Calculated properties

Compound, Method, Remark, Thermochemical threshold energy at 0 K [eV]
reaction PCl5(g) + e⁻ → PCl4⁺(g) + Cl(g) + 2e⁻, PBE0-D3(BJ)//ωB97X-D3(BJ), not checked against measurements, 9.27